skutterudite NiAs3: calculated and measured properties

Density
- calculated, r2SCAN+rVV10: 6.57 g/cm³
- calculated, DFT (PBEsol): 6.591 g/cm³
- calculated, r2SCAN meta-GGA: 6.5 g/cm³
- expt.: 6.43 g/cm³ (skutterudite)
- expt.: 6.4286 g/cm³ (300 K)
- expt.: 6.5 g/cm³ (chloanthite)

Lattice constant a
- calculated, DFT (PBEsol): 8.298 Å
- expt.: 8.28 Å (chloanthite (Ni-skutterudite))
- expt.: 8.33 Å (skutterudite, 298 K)